First-principles data

Q: What does PBE0-D3(BJ)/SMD//B3LYP-D4 give for the aqueous cleavage of the Si-O bond of Si(OH)-O at a corner of the cage Si4O6, whose other corners bear H (a cluster model of SiO2) by HF2⁻ (3 added explicit waters, c(etchant) = 1 mol/L, along the associative path) (remark: this method missed its lab check; the change with temperature is unreliable)?
A: The log10 of the Eyring rate per bond in s⁻¹ (80 °C, 1 mol/L of etchant) is 5.7.

Q: What does r2SCAN+rVV10//rev-vdW-DF2 give for the reaction H2O* + F* → HF* + OH* on the Mo(111) surface (remark: not checked against measurements)?
A: The reaction energy (each species adsorbed separately) is 0.39 eV.

Task: estimate the LAK on r2SCAN geometries result for an H atom (neighbours Ga at 1.63 Å (which has 3 O), Zn at 1.90 Å (3 O); nearest O at 2.79 and 2.88 Å; H at 2.27 Å) at an O vacancy holding two H (charge +1; as two H on metals; the missing O was bonded to 1 Ga and 2 Zn; nearest metals Ga at 1.9 Å, Zn at 2.0 Å, Zn at 2.2 Å, Zn at 3.2 Å and Ga at 3.3 Å) in amorphous InGaZnO_x (In/Ga/Zn molar ratio 1/1/2) (remark: a learned potential made the glass; the structure isn't a minimum in HSE06; this form is never the stable one in HSE06).
Answer: isotropic ¹H hyperfine coupling 74.1 MHz, principal ¹H hyperfine value (smallest in size) 71.2 MHz, principal ¹H hyperfine value (middle in size) 73.5 MHz and principal ¹H hyperfine value (largest in size) 77.5 MHz

Task: estimate the rev-vdW-DF2 result for CoAl(110) slab, Al/Co-terminated, with adsorbed atomic C (remark: this method missed its lab check).
Answer: formation energy (against CH4(g) and H2(g)) 1.65 eV

Q: What does r2SCAN on r2SCAN+rVV10 geometries give for an O atom (bonded to C, and to Si of the surface) of intact adsorbed CF3COOH on dried amorphous SiO2, with strained, exposed Si and 1.4 free OH per nm² (coverage 0.69 per nm²) (remark: one small patch, and a learned potential made the glass; the surface is metastable, as it has a lower form; at best metastable, as a reacted form is lower)?
A: The Bader charge of O (ground state) is -1.26 e, the Bader charge of O (with the core hole, counting its charge) is -0.73 e and the adsorbate's gain of Bader electrons with the core hole (which overstates the charge transfer) is 0.15.

Task: estimate the r2SCAN+rVV10 result for the reaction Si-C + H2 → Si-H + H-C of one molecule with one Si-C bond in hydrogen-free a-SiOC containing 9 at.% carbon (Si42C10O64 cell) (at one 2.05 Å bond picked for a low transition state, with the attacked Si bonded to 2 O and 2 C, and the leaving C to 4 Si at angles of 100°, 101° and 113° to the bond, in the product) (remark: the glass is a bond-switching model).
Answer: Bader charge of the attacked Si 2.99 e, Bader charge of the leaving C -2.13 e, Bader charge of the molecule's attacking H -0.65 e and Bader charge of the transferred H 0.05 e

Task: estimate the binary-encounter-Bethe (BEB) theory on Hartree-Fock orbitals with an ωB97M-V threshold result for gaseous Ru(C2H4) (name: (ethylene)ruthenium) (remark: not checked against measurements; Hartree-Fock's electronic state may differ from DFT's).
Answer: electron-impact ionization rate coefficient (Maxwellian electrons, kT = 2 eV) 1.3e-15 m³/s, electron-impact ionization rate coefficient (Maxwellian electrons, kT = 3 eV) 6.6e-15 m³/s, electron-impact ionization rate coefficient (Maxwellian electrons, kT = 5 eV) 2.9e-14 m³/s and electron-impact ionization rate coefficient (Maxwellian electrons, kT = 10 eV) 1.1e-13 m³/s

Task: estimate the ωB97M-V//ωB97X-D3(BJ) result for the protolytic elimination of HF from MoO2F2 + CH3OH to form MoO2(CH3O)F in the gas phase.
Answer: Eckart tunneling factor at the highest transition state (100 °C) 1.2, Eckart tunneling factor at the highest transition state (200 °C) 1.1, Eckart tunneling factor at the highest transition state (300 °C) 1.1 and Eckart tunneling factor at the highest transition state (400 °C) 1.1

Task: estimate the ωB97M-V//ωB97X-D3(BJ) result for the gas-phase dissociation WO2(OiPr)2⁺ → WO(OiPr)2⁺ + O (remark: not checked against measurements).
Answer: dissociation energy at 0 K 4.09 eV

Q: What does r2SCAN with semicore states give for an In atom (bonded to 5 O at 2.00 to 2.15 Å) in low-density amorphous structure of InGaZnO4 at 5.53 grams per cubic centimetre (non-defective cell, melt-quench realization 6) (remark: such values missed their lab check, which had only other elements; a learned potential made the glass)?
A: The quadrupole coupling C_Q of ¹¹⁵In is 195 MHz.

Task: estimate the HSE06 on r2SCAN geometries result for an In atom (bonded to 5 O; 2.62 Å from the defect) at an O vacancy holding two H (charge +2; as one H on metal and a hydroxyl; the missing O was bonded to 1 In and 3 Zn; nearest metals Zn at 1.9 Å, Zn at 2.2 Å, In at 2.3 Å, Zn at 2.8 Å and Zn at 3.1 Å) in amorphous In-Zn oxide (In:Zn = 1:5) (remark: such values missed their lab check, which had only other elements; a learned potential made the glass).
Answer: quadrupole coupling C_Q of ¹¹⁵In 210 MHz

Q: What does ωB97M-V/C-PCM//B3LYP-D4 with no outer waters and a literature proton hydration energy give for the aqueous half-reaction [SnF2(OH)2(H2O)2] + 2 e⁻ ⇌ [SnF2(OH)2]²⁻ + 2 H2O (remark: the same calculation in ωB97M-V/SMD missed its lab check)?
A: The standard reduction potential vs SHE is -0.38 V.

Task: estimate the ωB97X-D3(BJ) result for gaseous CoCl2(PH3)⁻ (triplet, anion of: dichloro(phosphine)cobalt).
Answer: zero-point energy 0.774 eV, lowest harmonic wavenumber 24 cm-1 and highest harmonic wavenumber 2425 cm-1

Task: estimate the r2SCAN-D4//ωB97X-D3(BJ) result for the gas-phase ion-pair formation e⁻ + ZrCl3(Me-amd) → ZrCl3⁺ + Me-amd⁻ + e⁻ (Me-amd: N,N'-dimethylacetamidinato) (remark: not checked against measurements).
Answer: thermochemical threshold energy at 0 K 10.74 eV

Task: estimate the RPBE//rev-vdW-DF2 result for SiHBr adsorbed on Si-terminated C54-TiSi2(111) (remark: the same calculation in rev-vdW-DF2 missed its lab check).
Answer: formation energy (against SiH4(g), HBr(g) and H2(g)) -0.84 eV

Q: What does HSE06 ΔSCF on r2SCAN+rVV10 geometries give for an F atom (bonded to W; one of 5 alike) of intact adsorbed WF6 on amorphous Si3N4 (NH2: 4.3 nm⁻², NH: 4.3 nm⁻²) (0.86 nm⁻² coverage) (remark: its lab check passed, but had no case like this; one small patch, and a learned potential made the glass; the surface is metastable, as it has a lower form; partly dissociated, with a bond stretched by over 18%; less sure, as electrons probably drifted into a level that the hole pulls down)?
A: The core-level F 1s binding energy (from the vacuum level of the adsorbate-free surface, calibrated to one measured line) is 689.23 eV.

Q: What does transition-state theory on r2SCAN+rVV10 give for the reaction Ru(tmm)(CO)3 → C7H5O3Ru* + H* (by C-H scission; Ru(tmm)(CO)3 = tricarbonyl(trimethylenemethane)ruthenium) at a full inhibitor layer of butylphosphonic acid (bound by BuPO3H2 → PC4H10O3* + ½ H2; 5.7 per nm²) on bare Ru(0001) (1.57 nm² cell, gas at 10 Pa) (remark: not checked against measurements; a surface atom is drawn up, over an unknown barrier; from a constrained structure, not a true saddle; its electronic state is in doubt; the reference layer relaxed to a lower form; with estimated vibrations)?
A: The log10 of the prefactor of the reaction from the adsorbed state in s⁻¹ (250 °C) is 12.5 and the log10 of the rate constant of the reaction from the adsorbed state in s⁻¹ (250 °C) is -67.1.

Task: estimate the scalar-relativistic r2SCAN result for a single gas-phase pair of neutral Na and P atoms (lowest state identified, spin-unrestricted SCF).
Answer: expectation value of S² (1.4 Å apart) 0.00, expectation value of S² (1.5 Å apart) 0.00, expectation value of S² (1.6 Å apart) 2.01, expectation value of S² (1.8 Å apart) 2.01, expectation value of S² (2 Å apart) 2.01 and expectation value of S² (2.2 Å apart) 2.02

Q: What does LDA give for Te-alloyed polar Pca2₁ ZrO2 with Te on 12.5% of cation sites (zero stress, one Zr28Te4O64 special quasirandom structure (SQS))?
A: The mean static permittivity (at fixed strain) is 28.1, the static permittivity along the long axis a (at fixed strain) is 27.9, the static permittivity along b (at fixed strain) is 30.2 and the static permittivity along the polar axis c (at fixed strain) is 26.1.

Q: What does DD-PBE0 on HSE06 geometries give for a Zr vacancy defect (Vac(Zr)) in baddeleyite (ZrO2) (charge -1, spin 1/2, about C1 symmetry, nucleus: Zr with 7 O at 2.04 to 2.39 Å, 3.34 Å from the atom with the most spin) (remark: the state is in doubt)?
A: The quadrupole coupling eQVzz/h of ⁹¹Zr is -43.4 MHz and the net spin on the atom (in its Voronoi cell) is -0.001 electrons.

Q: What does ωB97M-V//ωB97X-D3(BJ) give for the gas-phase dissociative ionization e⁻ + Rh(hfac)(C2H4)2 → Rh(hfac)(C2H4)⁺ + C2H4 + 2 e⁻ (hfac: hexafluoroacetylacetonato) (remark: not checked against measurements)?
A: The thermochemical threshold energy at 0 K is 9.57 eV.

Task: estimate the rev-vdW-DF2 with spin-orbit coupling result for a parallel bilayer of WSe2 in AbA BcB stacking (at -4% biaxial strain, sites lettered from the bottom, anions in capitals) (remark: not checked against measurements).
Answer: splitting of the top two valence bands at K 45 meV and mean electrostatic potential at the upper layer's atoms minus the lower's -33.8 mV

Q: What does r2SCAN on r2SCAN+rVV10 geometries give for an O atom (bonded to C) of intact adsorbed CO on bare Al(111) (coverage 0.91 per nm²)?
A: The Bader charge of O (ground state) is -1.11 e, the Bader charge of O (with the core hole, counting its charge) is -0.73 e and the adsorbate's gain of Bader electrons with the core hole (which overstates the charge transfer) is 1.11.

Q: What does HSE06 give for Cu hopping between interstitial positions in bixbyite In2O3 (Ia-3) (path: the lowest for long-range travel, charge +2) (remark: a rival form or path lies close; not checked against measurements)?
A: The migration volume (positive if pressure raises the barrier) is 5.2 Å³.

Q: What does r²SCAN give for H_i defect in amorphous In-Zn oxide, cation ratio In:Zn = 2:1 (charge +1, H bonded to an O whose In neighbours lie at 2.21, 2.30, 2.37 Å, next O at 2.41 Å from the H) (remark: a learned potential made the glass; this method's wavenumbers just missed their lab check)?
A: The harmonic O-H stretch wavenumber is 3690 cm-1, the O-H bond length is 0.970 Å and the Bader charge of H is 0.58 e.

Task: estimate the r²SCAN result for the (30-32) twinning boundary in the WC-type phase of MoP (remark: not checked against measurements).
Answer: grain boundary energy 1.66 J/m² and excess volume per area 0.49 Å

Task: estimate the HSE06 result for wurtzite GaN with Mg on 8.33% of the cation sites and Ti on 8.33% of the cation sites (stress-free, one quasi-random Ga40Mg4Ti4N48 cell) (remark: this method missed its lab check).
Answer: theoretical band gap (counting any defect levels) 3.1 eV

Q: What does transition-state theory on ωB97M-V//r2SCAN+rVV10 give for the reaction GeH4(g) → GeH3* + H* (dissociative adsorption) at the two atoms of one dimer (bare Ge and bare Ge) on otherwise H-passivated Si(001)-2×1 surface (2.36 nm² surface cell) (remark: r2SCAN+rVV10 missed its lab check on barriers)?
A: The log10 of the rate constant of crossing the barrier in s⁻¹ (from the adsorbed state, 800 °C) is 8.8 and the log10 of the rate constant of crossing the barrier in s⁻¹ (from the adsorbed state, 1000 °C) is 9.3.

Task: estimate the rev-vdW-DF2//r2SCAN+rVV10 result for the reaction O-H* + MoOF4 → O-MoOF3* + HF at a full inhibitor layer of acetic acid (bound by AcOH + OH* → C2H3O2* + H2O; 5.4 per nm²), less one molecule per cell, on amorphous Al2O3 with 7.2 OH/nm² (1.11 nm² supercell) (remark: not checked against measurements; one patch of a glass that a learned potential made; the reference layer relaxed to a lower form; the slab has a lower form).
Answer: transition-state energy (relative to the separated reactants) 0.83 eV, activation barrier (from the adsorbed state) 1.69 eV, shift of the transition-state energy by the inhibitor (inhibited less uninhibited surface, each at its best site) 1.87 eV, reaction energy (from the separated reactants to the adsorbed products) 0.42 eV and reaction energy (from the separated reactants to the separated products) 0.07 eV

Task: estimate the PBEsol on HSE06 geometries result for a C dangling bond (backed by three Si, a C adatom on the hollow site) (charge -1; 0.4 Å into the amorphous SiO2 from the interface at the Si face (0001) of 4H-SiC; nearest its centre are C at 0.0 Å, Si at 1.9 Å and Si at 1.9 Å) in a stack of model 3 of a 4H-SiC slab with SiO2-covered polar surfaces (remark: atoms' shifts narrowly missed their lab check; one small model of the interface).
Answer: initial-state C 1s binding-energy shift caused by the defect (one atom 0.0 Å from the defect's centre) -1.37 eV, initial-state Si 2p binding-energy shift caused by the defect (mean over 3 atoms 1.9 Å from the defect's centre) -0.87 eV, initial-state C 1s binding-energy shift caused by the defect (one atom 2.6 Å from the defect's centre) -0.62 eV, initial-state C 1s binding-energy shift caused by the defect (mean over 2 atoms 2.7 Å from the defect's centre) -0.61 eV, initial-state O 1s binding-energy shift caused by the defect (mean over 3 atoms 3.3 Å from the defect's centre) -0.52 eV and initial-state O 1s binding-energy shift caused by the defect (one atom 3.4 Å from the defect's centre) -0.53 eV

Q: What does r2SCAN + T-matrix and Boltzmann transport give for substitutional Fe on the Si site (Fe(Si)) in zinc-blende SiC (q = +1, 1 unpaired spin, defect density 1e20 cm⁻³, RTA at 300 K without phonon-carrier scattering) (remark: this method missed its lab check on dopants that give free carriers; the defect's scattering is probably a little low; leaves out scattering by the defect's spin or reorientation; may not be converged in the phonon mesh)?
A: The phonon frequency (below which 50% of the heat is carried) is 2.9 THz and the phonon mean free path (below which 50% of the heat is carried) is 1100 nm.

Task: estimate the GGA-PBEsol result for substitutional Cd on the Ni site (Cd(Ni)) in NiSi2 (Fm-3m) (remark: not checked against measurements).
Answer: relaxation volume 21.0 Å³, slope of the formation energy with tensile biaxial strain in the (001) plane -121 meV/% and slope of the formation energy with tensile strain under uniaxial stress along [100] -35 meV/%